DFT results

Hf2SnS4Se2 in Cm by r2SCAN+rVV10+SOC => energy of mixing from Sn3S4Se2 and Hf3S4Se2 in the Cm structure 44.28 meV/atom
HfSn2S4Se2 in Cm by r2SCAN+rVV10+SOC => energy of mixing from Sn3S4Se2 and Hf3S4Se2 in the Cm structure 45.63 meV/atom